Computed values

PtSn₄ (space group P3₁21); optB88-vdW (remark: doubtful: it includes the strain energy of another functional's geometry); heat of formation: -0.2 eV atom⁻¹
Ca3Mg6Sb2PAs3 (space group P31m); PBEsol; heat of formation: -0.9 eV atom⁻¹
Mg3Y4Co2 (space group P2/m); SevenNet-0 (machine-learned potential); heat of formation: -0.2 eV atom⁻¹
Sr₂Pt₃LiSn₄ (space group P-4m2); PBEsol; heat of formation: -0.8 eV atom⁻¹
Cs₂TiF₂Br₄ (space group C2/m); SevenNet-0+D3(BJ) (machine-learned potential); heat of formation: -2.3 eV atom⁻¹
La₂ZrN₂Se₂ (space group I4/mmm); PET-OMat-S+D3(BJ) (machine-learned potential); heat of formation: -1.9 eV atom⁻¹
RbEuSe₂ (space group R-3m); PBEsol; heat of formation: -1.5 eV atom⁻¹
Ba₂Cu₄In₃Ga (space group P-4m2); PET-OMat-S (machine-learned potential); heat of formation: -0.2 eV atom⁻¹